Computed values

Ge(111) whose top-layer Ge atoms each carry one H, etch step I(g) → I (on its neighbour Ge), with the surface's Ge-Ge parted (the first reaction of I• near the Ge-Ge back bond of (*Ge)GeI3; once the site has reacted with 2 HI), 1.25 nm² supercell by RPBE//r2SCAN+rVV10 (remark: r2SCAN+rVV10 missed its lab check on barriers; a barrierless path may exist; another bond may react more easily; its electronic state is in doubt; semilocal DFT tends to lower or remove radicals' barriers) → E(TS) − E(adsorbed state) 0.15 eV, reverse activation energy 1.29 eV
F-covered Mo(110) (8.0 F atoms per nm² on the terrace), etch step *MoF5 + *F → MoF6(g) (the Mo is an adatom, and takes F from the terrace), 1.12 nm² supercell by rev-vdW-DF2//r2SCAN+rVV10 (remark: not checked against measurements; a higher saddle may lie on the way; a lower path may exist; the saddle may be that of another motion) → activation energy barrier 1.16 eV, effective activation energy Ea,eff (largest uphill climb from any state to a later one, desorption included) 3.82 eV
α-cristobalite SiO2(101) with 4.9 single silanols per nm², reaction O-Ni(EtCp)* + H2O → O-Ni(OH)* + EtCpH (co-reactant's ligand exchange; following O-H* + Ni(EtCp)2 → O-Ni(EtCp)* + EtCpH; the grafted Ni is bonded to one O and one OH of the surface), 1.63 nm² cell by RPBE//r2SCAN+rVV10 (remark: r2SCAN+rVV10 missed its lab check on barriers; a lower path may exist) → barrier height referenced to the adsorbed state 1.23 eV, transition-state energy relative to the separated reactants 0.79 eV, reverse reaction barrier relative to the adsorbed product state 0.34 eV, maximum uphill energy along the full pathway through desorption, from any state to any later one 1.23 eV
4H-polytype SiC, (000-1) surface with bilayer steps, remaining dangling bonds terminated by H, reaction H(g) + CH3* → CH4(g) (abstraction by a radical) at a surface Si atom at a step's edge, co-adsorbed H on an adjacent Si, slab supercell with 2.62 nm² surface area per side by RPBE//r2SCAN+rVV10 (remark: r2SCAN+rVV10 missed its lab check on barriers) → barrier height referenced to the adsorbed state 0.61 eV, transition-state energy relative to the separated reactants 0.69 eV, reverse reaction barrier relative to the adsorbed product state 2.20 eV, maximum uphill energy along the full pathway through desorption, from any state to any later one 0.69 eV
otherwise clean GaSb(110), reaction AsH2* + H* → AsH* + H2(g) (elimination from an adsorbed fragment; the group's H leaves with the other site's H) at two bonded surface atoms (Ga-AsH2 and Sb-H), 1.58 nm² cell by r2SCAN+rVV10 (remark: not checked against measurements) → barrier height 1.35 eV
bare Cu2O(111), reaction ZnEt2 → ZnEt* + Et* (dissociative adsorption), cell area 1.24 nm² by rev-vdW-DF2//r2SCAN+rVV10 (remark: r2SCAN+rVV10 missed its lab check on barriers; the reference surface relaxed to a lower form) → E_act (adsorbed reactants → TS) 0.46 eV, transition-state energy relative to the separated reactants -1.03 eV, reverse activation energy 0.13 eV
β-Si3N4(0001) terminated with 6.0 NH2 and 6.0 NH groups per nm², reaction N-H* + HfCl4 → N-HfCl3* + HCl (first ligand exchange), 1.50 nm² supercell by r2SCAN+rVV10 (remark: this method missed its lab check on barriers; a higher saddle may lie on the way; a lower path may exist) → barrier height referenced to the adsorbed state 0.90 eV
clean (110) surface of GaP, reaction H2O(g) → OH* + H* (dissociative adsorption; OH goes to the Ga atom and H to the P atom) at two bonded surface atoms (bare Ga and bare P), cell area 1.25 nm² by RPBE//r2SCAN+rVV10 (remark: r2SCAN+rVV10 missed its lab check on barriers) → E_act (adsorbed reactants → TS) 1.47 eV, transition-state energy relative to the separated reactants 0.94 eV, reverse activation energy 1.23 eV
bare (010) face of alpha-phase MoO3, ligand transfer O* + POCl3 → O-POCl2* + Cl*, which hands Cl to a top Mo atom (originally bonded to 6 O), 1.29 nm² supercell by HSE06-D3(BJ)//r2SCAN+rVV10 (remark: not checked against measurements; the slab may be too thin) → E(TS) − E(adsorbed state) 2.37 eV, transition-state energy relative to the separated reactants 1.82 eV, reverse activation energy 1.64 eV, overall barrier (largest rise from any state to a later one) 2.37 eV
hydroxylated wurtzite ZnO(0001) bearing 5.6 bridging OH groups per nm², reaction O-H* + SiCl4 → O-SiCl3* + HCl (first ligand exchange), cell area 1.08 nm² by RPBE//r2SCAN+rVV10 (remark: r2SCAN+rVV10 missed its lab check on barriers; the polar slab has an unscreened field; the saddle covers only part of the step) → E_act (adsorbed reactants → TS) 0.35 eV, transition-state energy relative to the separated reactants 0.06 eV
amorphous As2Se3, reaction As-Se + NH3 → As-NH2 + H-Se of one molecule with one As-Se bond, at the bond with the lowest transition state found by r2SCAN on r2SCAN+rVV10 geometries (remark: barely checked against measurements; a learned potential made the glass; probably about 0.2 eV too low, to judge by coupled cluster on molecules) → activation energy relative to the molecule's lowest-energy state next to the bond 0.99 eV
slab of Si(110) whose top-layer atoms are each capped with one F, etch step (*Si)(*SiF)2SiF + F2(g) → (*Si)(*SiF)SiF2 + *SiF2 (F2 breaking the Si-Si chain bond), cell area 1.25 nm² by r2SCAN+rVV10 (remark: this method missed its lab check on barriers; a lower path may exist; for an etchant aimed at that atom, though a free one may go elsewhere) → E_act (adsorbed reactants → TS) 0.14 eV, transition-state energy relative to the separated reactants -0.02 eV, overall energy barrier (largest rise from any state to a later one) 0.14 eV
(110) surface of diamond covered with hydrogen except at the reaction site, reaction NH3(g) → NH2* + H* (dissociative adsorption) at two bonded surface atoms (bare C and bare C), 1.07 nm² supercell by r2SCAN+rVV10 (remark: this method missed its lab check on barriers) → barrier height referenced to the adsorbed state 1.20 eV, transition-state energy relative to the separated reactants 0.95 eV, reverse activation energy 2.92 eV
anatase TiO2(001) surface hydroxylated with 4.7 singly coordinated (terminal) OH per nm², reaction O-H* + Ti(NEt2)4 → O-Ti(NEt2)3* + HNEt2 (first ligand exchange), 1.28 nm² supercell by HSE06-D3(BJ)//r2SCAN+rVV10 (remark: r2SCAN+rVV10 missed its lab check on barriers; a barrierless path may exist; a higher saddle may lie on the way; a lower path may exist; crowded by its periodic images; no saddle was found) → activation energy relative to the initial point of the path 0.49 eV, maximum uphill energy along the full pathway through desorption, from any state to any later one 0.49 eV
(0001) surface of GaN with an Cl : top-Ga ratio of 3 : 4, etch step *GaCl + HF(g) → *GaCl-F + H (on 1 N) (HF splitting its H-F bond), one Ga at the site coordinated before the step to N at 1.94, 1.95 and 1.97 Å and Cl at 2.17 Å, 1.05 nm² simulation cell by ωB97M-V//r2SCAN+rVV10 (remark: not checked against measurements; a barrierless path may exist; a higher saddle may lie on the way; the polar slab has an unscreened field; the saddle covers only a later part of the step) → E(TS) − E(adsorbed state) 1.56 eV, transition-state energy relative to the separated reactants 1.13 eV, overall barrier (largest rise from any state to a later one) 1.56 eV
otherwise clean GaAs(110), reaction SH* → S* + H* (decomposition of an adsorbed fragment; the group's H moves to a surface As atom that is bonded to its site) at two bonded surface atoms (Ga-SH and As-H), 1.35 nm² cell by rev-vdW-DF2//r2SCAN+rVV10 (remark: r2SCAN+rVV10 missed its lab check on barriers) → barrier height 1.83 eV, reverse activation energy 0.67 eV
hydroxylated hexagonal La2O3(0001) surface with 10.0 OH/nm², reaction O-H* + O-Zr(NMe2)3* → (O)2Zr(NMe2)2* + HNMe2 (later ligand exchange; following O-H* + Zr(NMe2)4 → O-Zr(NMe2)3* + HNMe2; the grafted Zr is bonded to one O and two OH of the surface), 1.20 nm² supercell by RPBE//r2SCAN+rVV10 (remark: r2SCAN+rVV10 missed its lab check on barriers) → barrier height 0.18 eV, reverse reaction barrier relative to the adsorbed product state 0.83 eV, maximum uphill energy along the full pathway through desorption, from any state to any later one 0.18 eV
amorphous InGaZnO4, reaction Ga-O + H2O → Ga-OH + H-O of one molecule with one Ga-O bond, at one 1.84 Å bond picked as typical, with the attacked Ga bonded to 4 O, and the leaving O to 2 Ga and 1 Zn at angles of 115° and 122° to the bond by r2SCAN+rVV10 (remark: barely checked against measurements; a learned potential made the glass; other bonds change too; probably about 0.2 eV too low, to judge by coupled cluster on molecules; the search is unsure in glasses with a metal; includes the molecule's move from another atom, where it may react more easily; the attacked bond doesn't fully break; a higher saddle may lie on the way) → activation energy relative to the molecule's lowest-energy state next to the bond 1.12 eV
clean In0.5Ga0.5As(110) surface, etch step *GaBr2 + Br2(g) → *GaBr2-Br + Br (on 1 As), where Br is shared with In (Br2 splitting its Br-Br bond; once the site has reacted with 2 Br2), 1.46 nm² supercell by HSE06-D3(BJ)//r2SCAN+rVV10 (remark: not checked against measurements; a barrierless path may exist; a higher saddle may lie on the way; a lower path may exist; the alloy is an ordered stand-in; the reference surface relaxed to a lower form; the saddle covers only a later part of the step) → forward activation energy, relative to the initial state (IS) 0.73 eV, transition-state energy relative to the separated reactants -2.31 eV
clean GaN(10-10), with one Sc atom in the nearest like top site that isn't bonded to the site, reaction Ga(CH3)3(g) → Ga(CH3)2* + CH3* (dissociative adsorption; Ga(CH3)2 goes to the N atom and CH3 to the Ga atom) at two bonded surface atoms (bare Ga and bare N), 1.32 nm² cell by ωB97M-V//r2SCAN+rVV10 (remark: r2SCAN+rVV10 missed its lab check on barriers) → barrier height referenced to the adsorbed state 0.09 eV, transition-state energy relative to the separated reactants -2.03 eV, reverse activation energy 0.63 eV
Ta-terminated θ-TaN(0001) slab, bare, etch step CHF3(g) → CF (on 3 Ta) + F (on 1 Ta) + F (on 3 Ta) + H (on 1 Ta), where that H hasn't left its own atom, but only leans on the surface (CHF3 breaking its C-F bond), 0.89 nm² supercell by r2SCAN+rVV10 (remark: not checked against measurements; a structure isn't fully relaxed; the surface is metastable, as it has a lower form) → E(TS) − E(adsorbed state) 0.64 eV, reverse activation energy 5.81 eV, overall barrier (largest rise from any state to a later one) 0.64 eV
GeSe2 with an amorphous structure, reaction Ge-Se + NH3 → Ge-NH2 + H-Se of one molecule with one Ge-Se bond, for the bond with the lowest-energy transition state found by r2SCAN+rVV10 (remark: barely checked against measurements; a learned potential made the glass; probably about 0.2 eV too low, to judge by coupled cluster on molecules; a higher saddle may lie on the way) → activation energy relative to the molecule's lowest-energy state next to the bond 0.80 eV
LaAlO3 with an amorphous structure, reaction Al-O + CH3OH → Al-OCH3 + H-O of one molecule with one Al-O bond, single site picked for low TS energy, d(Al–O) = 1.72 Å, attacked Al coordination 4 O, leaving O coordination 1 Al + 2 La, angles to the bond at that O = 103°, 143° by r2SCAN on r2SCAN+rVV10 geometries (remark: barely checked against measurements; a learned potential made the glass; other bonds change too; probably about 0.2 eV too low, to judge by coupled cluster on molecules; the search is unsure in glasses with a metal; includes the molecule's move from another atom, where it may react more easily; the attacked bond doesn't fully break; a higher saddle may lie on the way) → activation energy relative to the molecule's lowest-energy state next to the bond 0.54 eV
SrTiO3 with an amorphous structure, reaction Ti-O + NH3 → Ti-NH2 + H-O of one molecule with one Ti-O bond, one typical scissile bond of 1.83 Å, first coordination shell of the attacked Ti: 5 O, of the leaving O: 2 Ti, 2 Sr at 90°, 94° and 129° from the bond by r2SCAN on r2SCAN+rVV10 geometries (remark: barely checked against measurements; a learned potential made the glass; other bonds change too; probably about 0.2 eV too low, to judge by coupled cluster on molecules; the search is unsure in glasses with a metal; includes the molecule's move from another atom, where it may react more easily; the attacked bond doesn't fully break) → activation energy relative to the molecule's lowest-energy state next to the bond 1.09 eV
fivefold site of ScF3(100), ligand transfer F* + GaCl3 → Cl* + GaFCl2, which hands Cl to a top Sc atom (originally bonded to 5 F), 1.62 nm² supercell by RPBE//r2SCAN+rVV10 (remark: r2SCAN+rVV10 missed its lab check on barriers; no saddle was found) → E(TS) − E(adsorbed state) 1.11 eV
otherwise hydrogen-covered InN(0001) surface, reaction GaCH3(g) + NH2* → NH(GaH(CH3))* (insertion in a surface bond) at a surface In atom, 0.75 ML H coverage, H on an adjacent In, 1.30 nm² surface cell by HSE06-D3(BJ)//r2SCAN+rVV10 (remark: not checked against measurements; its electronic state is in doubt; the path was followed in a higher electronic state; the surface has already gained unpaired spins; the surface rearranged as it relaxed) → barrier height referenced to the adsorbed state 1.64 eV
a-SiOCN containing 11 at.% H (Si40O40N18C10H14 cell), reaction Si-O + HCl → Si-Cl + H-O of one molecule with one Si-O bond, for the bond with the lowest-energy transition state found by r2SCAN on r2SCAN+rVV10 geometries (remark: barely checked against measurements; the glass is a bond-switching model; probably about 0.2 eV too low, to judge by coupled cluster on molecules) → activation energy relative to the molecule's lowest-energy state next to the bond 0.93 eV
(10-10) LaCl3 surface, ligand transfer Cl* + Sn(acac)2 → acac* + SnCl(acac), which hands acac to a top La atom (originally bonded to 8 Cl), 1.96 nm² supercell by HSE06-D3(BJ)//r2SCAN+rVV10 (remark: r2SCAN+rVV10 missed its lab check on barriers) → Ea from an intermediate 0.28 eV, transition-state energy relative to the separated reactants -1.27 eV, activation energy of the reverse reaction, measured from the adsorbed products 0.53 eV
hydroxylated monoclinic ZrO2(-111) surface bearing 4.5 bridging OH per nm², reaction O-H* + Ti(OiPr)4 → O-Ti(OiPr)3* + iPrOH (first ligand exchange), cell area 1.33 nm² by RPBE//r2SCAN+rVV10 (remark: r2SCAN+rVV10 missed its lab check on barriers) → E_act (adsorbed reactants → TS) 0.67 eV, transition-state energy relative to the separated reactants 0.90 eV, reverse barrier height measured from the adsorbed product state 0.14 eV, maximum rise in energy from any state to a later one on the full reaction and desorption profile 0.90 eV
hydrogen-terminated (100) surface of Si0.5Ge0.5 (2×1 reconstruction, one H per dimer atom), reaction Si-H* + MgCp2 → Si-Mg(C5H5)* + CpH (ligand exchange on a hydrogen-ended surface), 1.22 nm² supercell by HSE06-D3(BJ)//r2SCAN+rVV10 (remark: not checked against measurements; one random arrangement of the alloy) → barrier height referenced to the adsorbed state 1.23 eV, transition-state energy relative to the separated reactants 0.62 eV, reverse reaction barrier relative to the adsorbed product state 0.62 eV, maximum uphill energy along the full pathway through desorption, from any state to any later one 1.23 eV
otherwise clean InP(111)A-2×2, reaction H* + H* → H2(g) (recombinative desorption) at two bonded surface atoms (In-H and P-H), 1.80 nm² cell by ωB97M-V//r2SCAN+rVV10 (remark: r2SCAN+rVV10 missed its lab check on barriers; a higher saddle may lie on the way) → barrier height 1.89 eV, reverse reaction barrier relative to the adsorbed product state 1.77 eV
ZnF2(110) surface with one added formula unit of ZnF2, ligand transfer F* + AlCl(CH3)2 → Cl* + AlF(CH3)2, which hands Cl to the added Zn atom (originally bonded to 5 F), 1.65 nm² supercell by RPBE//r2SCAN+rVV10 (remark: r2SCAN+rVV10 missed its lab check on barriers; a higher saddle may lie on the way) → E(TS) − E(adsorbed state) 0.13 eV, transition-state energy relative to the separated reactants -1.14 eV, activation energy of the reverse reaction, measured from the adsorbed products 0.50 eV